formula & space group & expt. & functional & remark & result \\
\hline
chromic oxide & R-3c, rhombohedral & ordered moment = 2.8 μB (corundum, for Cr, neutron diffraction) & r2SCAN+U+rVV10 & - & maximum local moment m_max 2.38 Bohr magnetons; spontaneous magnetization 0.00 T; energy gain of the FM state over the most stable alternative spin configuration -49 meV per magnetic atom \\
Pd2V & Immm, orthorhombic & - & DFT-r2SCAN & - & maximum local moment m_max 1.56 Bohr magnetons; spontaneous magnetization 0.00 T; absolute DOS spin polarization at EF 0.0 %; energy gain of the FM state over the most stable alternative spin configuration -119 meV per magnetic atom \\
ZnMn2As2 & Cm, monoclinic & - & DFT-r2SCAN & - & maximum local moment m_max 4.20 Bohr magnetons; spontaneous magnetization 0.00 T; energy gain of the FM state over the most stable alternative spin configuration -234 meV per magnetic atom \\
CoThSi & I4_1md, tetragonal & - & DFT-r2SCAN & - & maximum local moment m_max 0.77 Bohr magnetons; spontaneous magnetization 0.15 T; absolute DOS spin polarization at EF 1 %; energy gain of the FM state over the most stable alternative spin configuration 10 meV per magnetic atom \\
RuY3As2 & P-3m1, trigonal & - & DFT-r2SCAN & the magnetic order is undecided & maximum local moment m_max 1.10 Bohr magnetons; spontaneous magnetization 0.00 T; absolute DOS spin polarization at EF 0.0 %; energy gain of the FM state over the most stable alternative spin configuration -2 meV per magnetic atom \\
ZnSr3N & Pm-3m, cubic & - & DFT-r2SCAN & - & maximum local moment m_max 0.05 Bohr magnetons; spontaneous magnetization 0.02 T; absolute DOS spin polarization at EF 9 % \\
Al20Mn2Th & Fd-3m, cubic & - & DFT-r2SCAN & the magnetic order is undecided & maximum local moment m_max 2.57 Bohr magnetons; spontaneous magnetization 0.15 T; absolute DOS spin polarization at EF 22 % \\
W3CuO9 & P4/mmm, tetragonal & - & DFT-r2SCAN & the magnetic order is undecided & maximum local moment m_max 0.14 Bohr magnetons; spontaneous magnetization 0.03 T; absolute DOS spin polarization at EF 9 %; energy gain of the FM state over the most stable alternative spin configuration 1 meV per magnetic atom \\
RhIrO4 & Cmmm & - & DFT-r2SCAN & the magnetic order is undecided & maximum local moment m_max 0.16 Bohr magnetons; spontaneous magnetization 0.08 T; absolute DOS spin polarization at EF 27 % \\
SrLaN3 & P4/mmm & - & DFT-r2SCAN & - & maximum local moment m_max 0.26 Bohr magnetons; spontaneous magnetization 0.00 T; absolute DOS spin polarization at EF 0.0 %; energy gain of the FM state over the most stable alternative spin configuration -28.2 meV per magnetic atom \\
IrRh3Ba2 & R-3m, rhombohedral & - & r2SCAN+rVV10 & - & maximum local moment m_max 0.37 Bohr magnetons; spontaneous magnetization 0.09 T; absolute DOS spin polarization at EF 20 %; energy gain of the FM state over the most stable alternative spin configuration 4.2 meV per magnetic atom \\
SnTh2Te & Fm-3m, cubic & - & DFT-r2SCAN & - & maximum local moment m_max 0.36 Bohr magnetons; spontaneous magnetization 0.14 T; absolute DOS spin polarization at EF 4 %; energy gain of the FM state over the most stable alternative spin configuration 14 meV per magnetic atom \\
BaCrS2 & P4/nmm & - & DFT-r2SCAN & the magnetic order is undecided & maximum local moment m_max 3.31 Bohr magnetons; spontaneous magnetization 0.00 T; absolute DOS spin polarization at EF 0.0 %; energy gain of the FM state over the most stable alternative spin configuration -4 meV per magnetic atom \\
TcZr2 & I4/mmm, tetragonal & - & DFT-r2SCAN & the magnetic order is undecided & maximum local moment m_max 0.24 Bohr magnetons; spontaneous magnetization 0.00 T; absolute DOS spin polarization at EF 0.0 %; energy gain of the FM state over the most stable alternative spin configuration -3.1 meV per magnetic atom \\
Pd2CsAs2 & P4/mmm, tetragonal & - & DFT-r2SCAN & the magnetic order is undecided & maximum local moment m_max 0.14 Bohr magnetons; spontaneous magnetization 0.00 T; absolute DOS spin polarization at EF 0.0 %; energy gain of the FM state over the most stable alternative spin configuration -1 meV per magnetic atom \\
Ti3Te & Pm-3m, cubic & - & DFT-r2SCAN & - & maximum local moment m_max 0.63 Bohr magnetons; spontaneous magnetization 0.00 T; absolute DOS spin polarization at EF 0.0 %; energy gain of the FM state over the most stable alternative spin configuration -13.9 meV per magnetic atom \\